First-principles data

r2SCAN+rVV10 predicts that the reaction O-[C3H9Si]* + HfCl4 → O-HfCl3* + [C3H9Si]Cl at a full inhibitor layer of (dimethylamino)trimethylsilane (bound by SiMe3(NMe2) + H* → SiC3H9* + C2H7N; 2.5 per nm²) on α-cristobalite SiO2(101) slab terminated by single silanols at a coverage of 4.9 nm⁻² (1.63 nm² cell) has a transition-state Bader charge of the reacting O atom of -1.55 e, a transition-state Bader charge of the reacting Si atom of 2.81 e, a transition-state Bader charge of the reacting Hf atom of 2.57 e and a transition-state Bader charge of the reacting Cl atom of -0.69 e.

r2SCAN+rVV10 gives the reaction HfCl4 → HfCl3* + Cl* at a full inhibitor layer of dichlorodimethylsilane (bound by SiMe2Cl2 + H* → SiC2H6Cl* + HCl; 3.3 per nm²), less one molecule per cell, on OH-terminated amorphous HfO2 (6.7 OH nm⁻²) (1.19 nm² cell) (remark: an unconfirmed saddle; one patch of a glass that a learned potential made) a transition-state Bader charge of the reacting O atom of -1.29 e and a transition-state Bader charge of the reacting Cl atom of -0.70 e.